First-principles data

When Zn incorporated on the Co sublattice (ZnCo) in tetragonal lanthanum cobalt copper silicide (LaCoCuSi2) (space group #119) (1 of 5 replaced) is calculated with DFT (PBEsol), the density of electronic states g(E) within roughly 0.4 eV on either side of the Fermi level is 0.612 states/eV per atom, the electron spin polarization in an energy window around E_F is -15.60 %, the total spin moment m_s of the cell is 1.964 μ_B and the maximum atom-resolved spin moment is 0.434 μ_B.

We ran RPBE on monoclinic O2Si(100) surface (space group #4) (13.1 Å thick) and found that its electron affinity χ is 4.68 eV. In experiments on O2Si (phase not stated), the electron affinity is 0.9 eV.

When LaSbO4 (space group Cmc21) is calculated with r2SCAN meta-GGA, the calculated electronic band gap is 3.00 eV.

When L10 MnNi(110) surface (space group #123) (8.2 Å thick) is calculated with DFT (PBE), the density of electronic states g(E) within roughly 0.2 eV on either side of the Fermi level is 0.676 states/eV per atom, the electron spin polarization in an energy window around E_F is -37.89 % and the maximum atom-resolved spin moment is 3.755 μ_B.